Simulation summary

Formula  Space group  System  Functional  Result
W<sub>2</sub>CrYO<sub>8</sub>  P2/c, No. 13  -  r2SCAN+U  conduction-band effective mass at 25° from [101] 1.2 mₑ; conduction-band effective mass at 17° from [10−1] 1.6 mₑ; m<sub>e</sub>* along b 2.0 mₑ
SnGe(PO4)2  C2/m  119Sn Mössbauer spectrum  r2SCAN meta-GGA  isomer shift (IS) at the Sn site relative to CaSnO<sub>3</sub> or SnO<sub>2</sub> 4.67 mm/s; tin quadrupole splitting Δ 0.70 mm/s; principal component of the electric field gradient at the tin site -8.18 ×10²¹ V/m²; electric field gradient asymmetry η at the tin nucleus 0.41
Au<sub>3</sub>Ag<sub>2</sub>Ba<sub>8</sub>  Cmmm, No. 65  -  r2SCAN meta-GGA  principal component of the electric field gradient at the silver site 1.86 ×10²¹ V/m²; electric field gradient asymmetry η at the silver nucleus 0.99
Ga<sub>2</sub>Pt<sub>3</sub>NiY<sub>2</sub>  P3m1, No. 156  -  r2SCAN meta-GGA  ε′(633 nm) -5.1; dielectric loss factor ε″ at 633 nm wavelength 14
SnZrF<sub>6</sub>  Cmme, No. 67  -  r2SCAN+rVV10  number of electrons in occupied 2p states per F atom 5.6; barycentre of the filled part of the F 2p band referenced to the valence band edge E<sub>v</sub> -3.86 eV
Mo<sub>2</sub>CaGe<sub>2</sub>C  P4/mmm, No. 123  -  r2SCAN meta-GGA  Drude plasma frequency 3.60 eV; Fermi-surface rms average of v<sub>F</sub> 4.37 ×10⁵ m/s; ρ<sub>0</sub> × λ 17.7 ×10⁻¹⁶ Ω m²; minimum plasma frequency 2.30 eV; largest principal plasma frequency 4.10 eV; resistivity scaling figure of merit ρλ for the best axis 13.3 ×10⁻¹⁶ Ω m²
Rb2GdTbS4  P-3m1  -  r2SCAN+rVV10  first-neighbor distance r(Tb–S) 2.78 Å; first-neighbor distance r(Gd–S) 2.79 Å; first-neighbor distance r(Rb–S) 3.30 Å
ZrHfSr<sub>2</sub>As<sub>4</sub>  P2/m, No. 10  -  r2SCAN meta-GGA  G 49.3 GPa; Young modulus 121 GPa; Poisson's ratio ν 0.23; ρ<sub>calc</sub> 6.23 g/cm3; hydrostatic bulk modulus 73.6 GPa; universal anisotropy factor A<sub>U</sub> 0.74
C<sub>19</sub>H<sub>17</sub>NO<sub>3</sub>  P-1, No. 2  -  r2SCAN+rVV10  ΔH<sub>f</sub> -0.2 eV per atom
Zn<sub>2</sub>Mg<sub>9</sub>Y  I4<sub>1</sub>/amd, No. 141  -  r2SCAN meta-GGA  unscreened plasma energy of the conduction electrons 3.36 eV; minimum unscreened ħω_p over polarizations 3.26 eV; energy of the lowest plasmon mode 11.19 eV; −ε′/ε″ (633 nm) 0.87; percentage of solar radiation absorbed by an opaque slab 24 %; visible light transmittance of a 10 nm film 18 %
FeAg<sub>3</sub>O<sub>4</sub>  I-42m, No. 121  -  r2SCAN+U  interband part of Im ε(ω) at a photon energy of 3 eV 2.9; interband part of Im ε(ω) at a photon energy of 5 eV 2.1
Al<sub>2</sub>Si<sub>2</sub>O<sub>9</sub>H<sub>4</sub>  Cc, No. 9  -  r2SCAN+rVV10  number of electrons in occupied 3p states per Al atom 0.7; barycentre of the filled part of the Al 3p band referenced to the valence band edge E<sub>v</sub> -3.74 eV; number of electrons in occupied 1s states per H atom 0.3; barycentre of the filled part of the H 1s band referenced to the valence band edge E<sub>v</sub> -5.49 eV; number of electrons in occupied 3p states per Si atom 0.9; barycentre of the filled part of the Si 3p band referenced to the valence band edge E<sub>v</sub> -5.00 eV
C10H4N2S6  P-1  -  r2SCAN+rVV10  DOS effective mass m<sub>d</sub>* of the conduction band 11 mₑ; effective DOS N<sub>c</sub> (T = 300 K) 8.8e+20 cm⁻³; gap to the next-higher conduction band 0.17 eV; m<sub>h</sub> 3.5 mₑ; hole DOS mass m<sub>dh</sub> 4.2 mₑ; valence band effective density of states N<sub>v</sub> at room temperature 2.2e+20 cm⁻³
CuSrBaO<sub>3</sub>  Imm2, No. 44  -  HSE06 hybrid DFT  theoretical electronic band gap 2.9 eV
HfNb6Mo2  C2/m  -  r2SCAN meta-GGA  intensity reflection coefficient at 450 nm 56 %; intensity reflection coefficient at 550 nm 56 %; intensity reflection coefficient at 633 nm 58 %; intensity reflection coefficient at 650 nm 59 %
Sc10Bi3Te3  P-62m  -  r2SCAN meta-GGA  ΔH<sub>f</sub> -0.8 eV per atom